RPA+rSE@PBEsol//r2SCAN+rVV10 run on acetic acid adsorbed on hydroxylated monoclinic HfO2(001), with 7.6 bridging OH per nm², non-dissociative adsorption, θ = 0.95 nm⁻² (remark: not checked against measurements; at best metastable, as a reacted form is lower in r2SCAN+rVV10) finished: E_ads (negative for stable adsorption) = -1.33 eV
ωB97M-V//ωB97X-D3(BJ) run on the gas-phase dissociation SiHMe2Cl⁻ → SiMe2Cl⁻ + H (remark: not checked against measurements; the ion is at best metastable) finished: dissociation energy at 0 K = 1.62 eV
ωB97M-V//ωB97X-D3(BJ) run on gaseous SbO2(OH), name: hydroxodioxoantimony finished: energy change of the cation on relaxation from the neutral geometry = -0.47 eV, anion energy change on optimisation from the neutral molecule's geometry = -1.37 eV
r2SCAN run on interstitial O in amorphous In-Ga oxide (In:Ga = 1:5), charge -2, as an oxide ion, with O bonded to Ga at 1.84 Å, Ga at 1.99 Å, Ga at 2.02 Å, Ga at 2.08 Å (remark: a learned potential made the glass) finished: maximum harmonic wavenumber ν̃_max of the defect atoms, host held fixed = 666 cm⁻¹, Bader charge of that O = -1.34 e